Compound; Space group; Functional; Result
Ba2N3U; Cmme; r2SCAN meta-GGA; ΔE_f -1.18 eV per atom
Ge2O10Zn4; Imm2; Boltzmann equation in r2SCAN; "r2SCAN BTE coherent share of κ_lat at 300 K 5.28 %; r2SCAN anisotropy ratio (max/min) of the lattice thermal conductivity κ_L at 300 K 1.32; lowest directional κ_L at 300 K (r2SCAN) 4.52 W/m-K; average frequency-normalised phonon broadening at 300 K at the r2SCAN level 2.5 %; average κ_L at 300 K (BTE, r2SCAN) 5.08 W/m-K"
Se7Sn5; C2/m; r2SCAN+rVV10; ΔE_f -0.43 eV per atom
GeNbRh; Pnma; r2SCAN meta-GGA; "median-to-maximum ratio of the plasma frequencies along the three principal axes 0.88; solar absorptance of a flat surface 42 %; visible light transmittance of a film 10 nm thick 18 %; negative of the ratio of the real to the imaginary part of the permittivity at 633 nm 0.00; reflectivity at 633 nm 58 %; 633 nm reflectivity contrast between light polarizations 3 points"
Ni34O40Tc3; I4/mmm; r2SCAN+U; bulk modulus B_0 189 GPa
InSiTe3; P-31m; r2SCAN+rVV10; "ρ 5.58 g cm⁻³; energy relative to competing phases -40 meV/atom; atomisation energy per atom 3.29 eV per atom"
Bi2ILaO4; P4/mmm; r2SCAN+rVV10; max. principal κ_L (300 K, BTE, r2SCAN) 8.52 W/m-K
GaHf5Sn3; P63/mcm; r2SCAN+rVV10; calculated bandgap energy 0.00 eV